Formula & Symmetry & System & Functional & Remark & Result \\
\hline
GaIn3NSb3 & Pm & - & optB88-vdW & doubtful: it includes the strain energy of another functional's geometry & E_f 0.12 eV atom⁻¹ \\
Cu3LiTe4Ti & P-43m & - & PET-MAD-S 1.6 (machine-learned potential) & without LO-TO splitting & highest-frequency Γ mode without LO–TO splitting 311 cm⁻¹ \\
FeNi3 & P4/mmm & - & PBEsol+DMFT & not the ground state & theoretical band gap 0.00 eV \\
VPd & Pmma & - & DFT (r2SCAN) & - & E_f -0.16 eV atom⁻¹ \\
GePtTi & P-6m2 & - & SevenNet-0 (machine-learned potential) & - & atomic volume 15.5 A^3/atom \\
B4N3P & Imm2 & - & GFN1-xTB (tight binding) & - & atomic volume 10.6 A^3/atom \\
Ge2Ru & Pnnm & - & DFT (r2SCAN) & - & atomic volume 16.7 A^3/atom \\
WVGe2Si2 & Cm & - & DFT-PBEsol & - & aggregate compressional wave velocity VP 6.651 km/s; speed of sound (shear waves, polycrystal) 4.146 km/s; Debye temperature derived from elastic moduli 567.6 K \\
Al4AsSb3 & Pmm2 & - & PET-OMat-S (machine-learned potential) & - & E_f -0.21 eV atom⁻¹ \\
TaPd & P4/nmm & - & MS-B86bl & - & E_f -0.39 eV atom⁻¹ \\
HfN4NbZr2 & Pmm2 & - & DFT-PBEsol & - & atomic volume 11.3 A^3/atom \\
CsRbBr2 & P-6m2 & 1 + 1 superlattice & PET-MAD-S 1.6 (machine-learned potential) & - & atomic volume 44.9 A^3/atom \\
AlIn3P4 & R3m & sheared by +0.75% between the [11-20] and [0001] axes & DFT-PBEsol & - & lowest zone-center optical phonon frequency (negative if imaginary) 44.32 cm⁻¹ \\
TeSe3O8 & Ama2 & - & MACE-MPA-0+D3(BJ) (machine-learned potential) & - & atomic volume 15.3 A^3/atom \\
C2GaMgV4 & P-6m2 & - & DFT-PBEsol & - & elastic constant C33 263.1 GPa; elastic constant C44 99.39 GPa; νH 0.210; aggregate compressional wave velocity VP 7.388 km/s; speed of sound (shear waves, polycrystal) 4.478 km/s; Debye temperature derived from elastic moduli 638.6 K \\
BiIr4P4Sb3 & P1 & - & DFT (r2SCAN) & - & me* 0.39 m₀ \\
S4SnV & R3m & - & PBEsol+DMFT & - & largest screened d-shell local moment in the paramagnetic phase 0.655 Bohr magnetons; maximum equal-time d-shell moment 1.863 Bohr magnetons; mass enhancement m*/m 1.578 \\
BeHgS4Zn2 & R3m & - & mBEEF & - & me* 0.23 m₀ \\
BaGa3Rh & I4mm & - & MACE-MPA-0 (machine-learned potential) & - & lowest zone-center optical phonon frequency (negative if imaginary) 75.36 cm⁻¹ \\
half-Heusler CuMgBi & F-43m & at 3 GPa & DFT-PBEsol & - & atomic volume 20.3 A^3/atom \\
CuAu-I-type MnPd & - & +2% [001] uniaxial strain & PET-OMat-S (machine-learned potential) & doubtful: it relaxed to a cell whose proportions differ from the given one's by over 8% & maximum zone-centre vibrational frequency of the computational cell 209.1 cm⁻¹; E_strain 0.489 meV per atom; stress along the uniaxial loading direction (positive for tension) 0.426 GPa \\
Au2NiSn & P4/mmm & - & DFT-PBEsol & - & lowest zone-center optical phonon frequency (negative if imaginary) 30.69 cm⁻¹ \\
CuKS & Pnma & - & hybrid DFT (HSE06) & - & atomic volume 30.3 A^3/atom \\
Al5AsGaP5 & Cm & 3 GPa & PET-OMat-S (machine-learned potential) & - & atomic volume 20.6 A^3/atom \\
AlCu2Pt & P4/mmm & - & DFT (r2SCAN) & - & E_f -0.50 eV atom⁻¹ \\
PtSSe & P3m1 & 2 GPa & r²SCAN+D3(BJ) & - & volumetric change -5.920 % \\
Ca2O8Pb3 & C2/m & 10 GPa & r²SCAN+rVV10 & - & theoretical band gap 1.82 eV \\
alpha-quartz GeO2 & P3121 & -3% biaxial strain in the (0001) plane & rigid-ion Morse (force field) & - & E_strain 3.929 meV per atom; average of the two in-plane principal stresses (tension taken as positive) -1.367 GPa \\
Ga3AlN4 & I-42m & -3% uniaxial strain along [001] & GFN1-xTB (tight binding) & - & E_strain 3.537 meV per atom; stress along the uniaxial loading direction (positive for tension) -2.904 GPa \\
LaRhBN & P4/nmm & - & MACE-MPA-0 (machine-learned potential) & without LO-TO splitting & highest-frequency Γ mode without LO–TO splitting 904 cm⁻¹ \\
HMo2 & I4_1/amd & in the unit cell of V2H & DFT (r2SCAN) & - & theoretical band gap 0.00 eV \\
Br5ILi2Te & Cm & -1% [100] uniaxial strain & r²SCAN+D3(BJ) & - & lowest zone-center optical phonon frequency (negative if imaginary) 60.00 cm⁻¹ \\